With DFT-HSE06, we obtain for a Si–H defect pair (Si_Hf–H_i) in o-hafnium(IV) oxide in Pca21, #29 (charge 0, spin 1/2, about C1 symmetry, nucleus: O with 3 Hf at 2.06 to 2.13 Å, 2.78 Å from the atom with the most spin) (remark: this charge is never the stable one; the electron may be partly the host's own) a p-projected spin magnetization within the atom's PAW sphere of 0.017 electrons.

Calculations on a N–Zn defect pair (N_O–Zn_In) in bixbyite diindium trioxide in Ia-3, #206 (charge +3, spin 1/2, on the In site with 6 O at a mean 2.19 Å, about C1 symmetry, nucleus: O with 1 N at 1.33 Å and 2 In at 2.29 to 2.31 Å, 1.33 Å from the atom with the most spin, mean of 2 alike) with DFT-HSE06 yield a p-projected spin magnetization within the atom's PAW sphere of 0.117 electrons.

With DFT-HSE06, we obtain for B on Mg's site next to F on O's site in MgO in Fm-3m (charge +1, spin 1/2, about Cs symmetry, nucleus: O with 5 Mg at 1.97 to 2.06 Å, 2.77 Å from the atom with the most spin, mean of 2 alike) a p-projected spin magnetization within the atom's PAW sphere of 0.022 electrons.

Calculations on a Ga–Hf defect pair (Ga_Al–Hf_Al) in θ-aluminum(III) oxide in C2/m, #12 (charge 0, spin 1/2, on the Al site with 4 O at a mean 1.77 Å and the Al site with 6 O at a mean 1.93 Å, about C1 symmetry, nucleus: O with 1 Al at 1.79 Å, 1 Ga at 1.87 Å and 1 Hf at 2.02 Å, 2.02 Å from the atom with the most spin) with DFT-HSE06 (remark: this charge is never the stable one) yield a p-projected spin magnetization within the atom's PAW sphere of 0.061 electrons.

Calculations on Zr-site Os in monoclinic zirconium(IV) oxide (charge +2, spin 1, about C1 symmetry, nucleus: O with 1 Os at 1.93 Å and 2 Zr at 2.19 to 2.21 Å, 1.93 Å from the atom with the most spin) with DFT-HSE06 yield a p-projected spin magnetization within the atom's PAW sphere of 0.131 electrons.

Calculations on a B–Zr defect pair (B_Si–Zr_Si) in α-quartz silicon(IV) oxide in P3221, #154 (charge 0, spin 1/2, about C1 symmetry, nucleus: O with 1 B at 1.48 Å and 1 Zr at 2.06 Å, with the most spin) with DFT-HSE06 yield a p-projected spin magnetization within the atom's PAW sphere of 0.497 electrons.

With DFT-HSE06, we obtain for a Si–W defect pair (Si_Hf–W_Hf) in ordered Hf0.5Zr0.5O2 in Pc, #7 (polar orthorhombic phase, Hf and Zr in alternate (001) planes, charge -1, spin 3/2, about C1 symmetry, nucleus: O with 1 Si at 1.67 Å and 2 Zr at 2.16 to 2.32 Å, 3.15 Å from the atom with the most spin) a p-projected spin magnetization within the atom's PAW sphere of 0.010 electrons.

Calculations on an Al–vacancy defect pair (Al_Y–v_O) in bixbyite yttrium sesquioxide (charge -1, spin 1/2, on the Y site with 6 O at a mean 2.28 Å, about C1 symmetry, nucleus: O with 4 Y at 2.25 to 2.31 Å, 4.16 Å from the atom with the most spin) with DFT-HSE06 yield a p-projected spin magnetization within the atom's PAW sphere of 0.006 electrons.